First-principles data

formula; system; theory; remark; result
H-passivated Si(100)-2×1 surface made up of H–Si–Si–H dimers; "band of the antisymmetric Mo-Cl stretch of Cl bonded to Mo (the lower in wavenumber of 2 such; one mode per cell) at the reacting site after the step Si-H* + MoCl5 → Si-MoCl4* + HCl, in-plane cell area of 1.2 nm²"; PBEsol; the product may have lower forms; mean length of the stretching bonds 2.289 Å
polar orthorhombic (Pca21) ZrO2 with Sr on 3.12% of the cation sites and compensating vacancies on 1.56% of the O sites; (001) thin film, in-plane biaxial strain -3%, one Zr31SrO63 quasirandom supercell, homogeneous ferroelectric switching along the Pbcm path in which O²⁻ penetrates the cation planes; r²SCAN+rVV10; -; "volume per cation site (at the transition state) 32.75 Å³; theoretical band gap (at the transition state) 3.70 eV"
gaseous PH3; name: phosphine; r²SCAN-D4//ωB97X-D3(BJ); this method's mean absolute error is over its lab check's limit; vertical ionization energy 10.41 eV
4H-SiC; C_{Si}-H_{i} associate, 4H polytype, charge 0, spin 1/2, on the hexagonal site of Si, about Cs symmetry, nucleus: Si with 4 C at 1.88 to 2.00 Å, 3.19 Å from the atom with the most spin; HSE06; -; "net spin on the atom (in its Voronoi cell) 0.037 electrons; net s spin on the atom (in its PAW sphere) 0.009 electrons; net p spin on the atom (in its PAW sphere) 0.018 electrons; net d spin on the atom (in its PAW sphere) 0.001 electrons"